Computed values

## WTa3Si2Ge2 (Pm)
AM05 results
electronic density of states near the Fermi level (within about 0.2 eV): 0.444 states/eV per atom

## V4P2O (#187)
DFT-LDA results
electronic density of states near the Fermi level (within about 0.2 eV): 1.194 states/eV per atom

## Fe2NiPtB4 (#6)
r2SCAN meta-GGA results
electronic density of states near the Fermi level (within about 0.2 eV): 0.332 states/eV per atom
spin polarisation in the vicinity of the Fermi level: -7.30 %
largest single-site spin moment (m_max): 2.243 μ_B

## indium metal (In) (#191)
LAK results
electronic density of states near the Fermi level (within about 0.2 eV): 0.542 states/eV per atom
average Fermi velocity: 13.75 10⁵ m/s